Simulation summary

1. HfNbC2 (space group No. 166): PET-OMat-S (machine-learned potential) formation energy -0.79 eV per atom
2. Pt6GeSi2 (space group No. 174), uniaxial [0001] strain of +2%: DFT (r2SCAN) mean transverse strain -0.708 %
3. HgSiSb2 (space group No. 160): DFT-PBE calculated band gap 0.00 eV
4. ZrSiC2 (space group No. 156): DFT-PBE (remark: doubtful) mean electron effective mass 0.76 electron masses